Calculated properties

Q: What does DFT-r2SCAN give for CoBi2O6 (P-31m)?
A: The frequency of the lowest Γ-point optical mode (negative values denote imaginary frequencies) is 27.06 1/cm.

Task: estimate the DFT-PBEsol result for HfZr2SiO8 (I-42m) (at 20 GPa).
Answer: frequency of the lowest Γ-point optical mode (negative values denote imaginary frequencies) 138.8 1/cm, mean electronic dielectric constant ε_∞ 4.922, long-wavelength index of refraction (isotropic average) 2.219 and extraordinary minus ordinary refractive index -0.068

Q: What does r²SCAN+D3(BJ) give for rhombohedral lanthanum gallium oxide (R-3c) (+3.6% axial strain in the [1-100] direction)?
A: The frequency of the lowest Γ-point optical mode (negative values denote imaginary frequencies) is 33.85 1/cm, the mean electronic dielectric constant ε_∞ is 4.666 and the long-wavelength index of refraction (isotropic average) is 2.160.

Q: What does DFT-r2SCAN give for MgSn2Zn2O5 (R3m)?
A: The frequency of the lowest Γ-point optical mode (negative values denote imaginary frequencies) is -44.20 1/cm.

Q: What does DFT-PBEsol give for caesium silver bismuth bromide (Cs2AgBiBr6) (Fm-3m) (pressure: 4 GPa)?
A: The frequency of the lowest Γ-point optical mode (negative values denote imaginary frequencies) is -30.35 1/cm.

Q: What does DFT-r2SCAN give for bismuth orthoniobate (BiNbO4) (P2/c) (in the InNbO4 lattice)?
A: The frequency of the lowest Γ-point optical mode (negative values denote imaginary frequencies) is 84.97 1/cm.

Q: What does MACE-MPA-0 (machine-learned potential) give for Co8SnGe (C2/m)?
A: The frequency of the lowest Γ-point optical mode (negative values denote imaginary frequencies) is 77.95 1/cm.

Task: estimate the DFT-PBEsol result for KSnP (R3m).
Answer: frequency of the lowest Γ-point optical mode (negative values denote imaginary frequencies) 94.44 1/cm